DFT results

Formula & System & Theory & Remark & Result \\
\hline
a-InGaZnO (In:Ga:Zn = 1:2:1) & Ga atom (bonded to 4 O at 1.83 to 1.88 Å) (the higher in coupling of 2 such), defect-free, melt-quenched sample 4 & HSE06 on r2SCAN geometries & such values missed their lab check; a learned potential made the glass & ⁷¹Ga C_Q 15.1 MHz \\
InGaZnO$_4$ (amorphous, quench rate = 3 K/ps) & Ga atom (bonded to 4 O; 3.10 Å from the defect) at interstitial H (charge +1; as a hydroxyl; nearest metals Zn at 2.4 Å, In at 2.6 Å, In at 2.7 Å, Zn at 2.9 Å and Zn at 3.0 Å) & r²SCAN & such values missed their lab check; a learned potential made the glass & ⁷¹Ga C_Q 12.9 MHz; electric field gradient asymmetry parameter 0.87 \\
a-InGaZnO (In:Ga:Zn = 1:3:2) & Ga atom (bonded to 5 O at 1.85 to 2.11 Å), defect-free, melt-quenched sample 3 & HSE06 on r2SCAN geometries & such values missed their lab check; a learned potential made the glass; the sign means little, as η is near 1 & ⁷¹Ga C_Q 15.2 MHz \\
amorphous Ga-Zn mixed oxide with a molar Ga-to-Zn ratio of 2:1 & Ga atom (bonded to 6 O; 2.89 Å from the defect) at interstitial H (charge +1; as a hydroxyl; nearest metals Zn at 2.2 Å, Zn at 2.4 Å, Zn at 2.5 Å, Ga at 2.7 Å and Zn at 2.9 Å) & HSE06 on r2SCAN geometries & such values missed their lab check; a learned potential made the glass & ⁷¹Ga C_Q -20.5 MHz \\
amorphous Ga2O3 & Ga atom (bonded to 4 O at 1.85 to 1.91 Å), defect-free, quenched sample 4 & LAK on r2SCAN geometries & such values missed their lab check; a learned potential made the glass & ⁷¹Ga C_Q -9.5 MHz \\
a-InGaZnO (In:Ga:Zn = 1:4:1) & Ga atom (bonded to 4 O; 2.42 Å from the defect) at an O vacancy holding two H (charge +2; as one H on metal and a hydroxyl; the missing O was bonded to 1 In and 2 Ga; nearest metals Ga at 1.6 Å, Ga at 2.0 Å, In at 2.6 Å, Ga at 3.2 Å and Ga at 3.3 Å) & LAK on r2SCAN geometries & such values missed their lab check; a learned potential made the glass & ⁷¹Ga C_Q 11.7 MHz \\
amorphous Ga-Zn oxide (Ga:Zn = 5:1) & Ga atom (bonded to 4 O; to 5 O without the defect; 2.54 Å from the defect) at an O vacancy (charge +2; the missing O was bonded to 3 Ga and 1 Zn; nearest metals Ga at 1.9 Å, Zn at 2.4 Å, Ga at 2.4 Å, Ga at 2.5 Å and Ga at 3.2 Å) & HSE06 on r2SCAN geometries & such values missed their lab check; a learned potential made the glass & ⁷¹Ga C_Q 24.5 MHz \\
a-InGaZnO (In:Ga:Zn = 4:1:1) & Ga atom (bonded to 4 O; to 5 O without the defect; 3.68 Å from the defect) at an O vacancy holding one H (charge -1; as H on metal; the missing O was bonded to 3 In and 1 Ga; nearest metals In at 2.2 Å, In at 2.2 Å, Ga at 2.6 Å, In at 2.9 Å and In at 3.0 Å) & HSE06 on r2SCAN geometries & such values missed their lab check; a learned potential made the glass; metals trap two of the electrons, and in HSE06 such forms are almost never as stable as charge +1; includes a lasting rearrangement of the glass & ⁷¹Ga C_Q -14.9 MHz \\
a-InGaZnO (In:Ga:Zn = 2:1:1) & Ga atom (bonded to 4 O; 3.46 Å from the defect) at an O vacancy holding one H (charge +1; as H on metal; the missing O was bonded to 2 In and 2 Zn; nearest metals Zn at 1.8 Å, Zn at 2.0 Å, In at 2.3 Å, In at 2.6 Å and Ga at 3.4 Å) & HSE06 on r2SCAN geometries & such values missed their lab check; a learned potential made the glass & ⁷¹Ga C_Q 19.2 MHz \\
amorphous In-Ga mixed oxide with a molar In-to-Ga ratio of 1:1 & Ga atom (bonded to 4 O; 3.64 Å from the defect) at an O vacancy (charge +2; the missing O was bonded to 2 In and 1 Ga; nearest metals In at 2.1 Å, In at 2.4 Å, Ga at 2.6 Å, Ga at 3.6 Å and In at 3.7 Å) & HSE06 on r2SCAN geometries & such values missed their lab check; a learned potential made the glass; includes a lasting rearrangement of the glass & ⁷¹Ga C_Q -8.2 MHz \\
amorphous In-Ga-Zn oxide (In:Ga:Zn = 2:1:2) & Ga atom (bonded to 5 O; 3.28 Å from the defect) at an O vacancy (charge +2; the missing O was bonded to 1 In and 2 Ga; nearest metals Ga at 2.6 Å, In at 2.7 Å, Ga at 2.8 Å, Zn at 3.3 Å and Ga at 3.3 Å) & HSE06 on r2SCAN geometries & such values missed their lab check; a learned potential made the glass & ⁷¹Ga C_Q 15.1 MHz \\
a-InGaZnO (In:Ga:Zn = 1:1:2) & Ga atom (bonded to 4 O at 1.75 to 1.94 Å), defect-free, melt-quenched sample 6 & r2SCAN with semicore states & such values missed their lab check; a learned potential made the glass & ⁷¹Ga C_Q -36.3 MHz \\
a-InGaZnO (In:Ga:Zn = 2:3:1) & Ga atom (bonded to 5 O at 1.88 to 2.08 Å), defect-free, melt-quenched sample 1 & HSE06 on r2SCAN geometries & such values missed their lab check; a learned potential made the glass & ⁷¹Ga C_Q 16.8 MHz \\
amorphous Ga-Zn mixed oxide with a molar Ga-to-Zn ratio of 1:1 & Ga atom (bonded to 5 O; 3.48 Å from the defect) at an O vacancy (charge 0; the missing O was bonded to 3 Ga; nearest metals Ga at 1.5 Å, Ga at 1.7 Å, Ga at 2.7 Å, Zn at 3.1 Å and Zn at 3.2 Å) & LAK on r2SCAN geometries & such values missed their lab check; a learned potential made the glass & ⁷¹Ga C_Q 16.8 MHz \\
amorphous In-Ga mixed oxide with a molar In-to-Ga ratio of 2:1 & Ga atom (bonded to 4 O; 3.10 Å from the defect) at an O vacancy (charge 0; the missing O was bonded to 2 In and 1 Ga; nearest metals In at 1.7 Å, In at 1.7 Å, Ga at 2.6 Å, Ga at 3.1 Å and Ga at 3.3 Å) & r²SCAN & such values missed their lab check; a learned potential made the glass; it may ionize in a larger cell & ⁷¹Ga C_Q 18.0 MHz; electric field gradient asymmetry parameter 0.55 \\
a-InGaZnO (In:Ga:Zn = 3:1:2) & Ga atom (with a share of the trapped electrons; neighbours O at 1.85, 1.88 and 1.91 Å; nearest metal Zn at 2.72 Å; 1.71 Å from the defect) at an O vacancy (charge 0; the missing O was bonded to 1 In, 1 Ga and 2 Zn; nearest metals Ga at 1.7 Å, Zn at 1.8 Å, Zn at 1.9 Å, In at 2.6 Å and Ga at 3.3 Å) & HSE06 on r2SCAN geometries & such values missed their lab check; a learned potential made the glass & ⁷¹Ga C_Q 11.4 MHz; electric field gradient asymmetry parameter 0.44 \\
a-InGaZnO (In:Ga:Zn = 4:2:3) & Ga atom (bonded to 5 O; 3.21 Å from the defect) at an O vacancy holding one H (charge -1; as H on metal; the missing O was bonded to 2 In and 1 Ga; nearest metals Ga at 1.7 Å, In at 2.1 Å, Zn at 2.7 Å, In at 3.4 Å and Zn at 3.5 Å) & r²SCAN & such values missed their lab check; a learned potential made the glass; it may ionize in a larger cell; metals trap two of the electrons, and in HSE06 such forms are almost never as stable as charge +1; includes a lasting rearrangement of the glass & ⁷¹Ga C_Q 8.0 MHz; electric field gradient asymmetry parameter 0.86 \\